Computed values

(10-10) facet of LaCl3, reaction La* + 3 Cl* + 2 H(Me2amd)(g) → La vacancy + LaCl(Me2amd)2(g) + 2 HCl(g) (Me2amd = N,N'-dimethylacetamidinate) at a top La atom (originally bonded to 8 Cl), 1.96 nm² surface cell; ωB97M-V//r²SCAN+rVV10 (remark: r2SCAN+rVV10 missed its lab check on which materials etch); total reaction energy per atom removed 6.11 eV
MgO [Fm-3m], B on Mg's site next to N on O's site, charge +1, spin 1/2, about Cs symmetry, nucleus: O with 5 Mg at 1.99 to 2.06 Å, 2.9 Å from the atom with the most spin, mean of 2 alike; HSE06 (remark: this charge is never the stable one); principal component of A(¹⁷O) with the smallest absolute value 0.91 MHz; ¹⁷O principal hyperfine coupling constant (middle by magnitude) 0.96 MHz; largest-magnitude principal value of the ¹⁷O hyperfine tensor -10.1 MHz; core spin-polarisation contribution to A_iso(¹⁷O) 2.81 MHz
a-InZnO (In:Zn = 1:2), O atom (bonded to 2 In and 2 Zn; 3.68 Å from the defect) at interstitial H (charge -1; as a hydroxyl; nearest metals Zn at 2.5 Å, Zn at 2.6 Å, Zn at 2.6 Å, In at 2.7 Å and In at 2.7 Å); r²SCAN (remark: not checked against measurements; a learned potential made the glass; it may ionize in a larger cell; metals trap two of the electrons, and in HSE06 such forms are almost never as stable as charge +1; includes a lasting rearrangement of the glass; without the cell's charged background, about 0.2 eV higher per unit of positive charge; with the core hole its sign may differ); O 1s XPS binding energy shift (initial-state approximation) referenced to the mean of all O sites in the defect-free film 0.02 eV; ΔEB(O 1s, initial state) with respect to the same site in the defect-free cell -0.02 eV
NiSi2 [Fm-3m], one H atom captured by the Ni monovacancy, H coordinated by 2 Si, vacancy formation energy included, H referenced to H2 gas and removed Ni to elemental Ni; r²SCAN (remark: not checked against measurements); solution energy without ZPE correction 3.50 eV; dissolution energy including zero-point vibrational energy 3.53 eV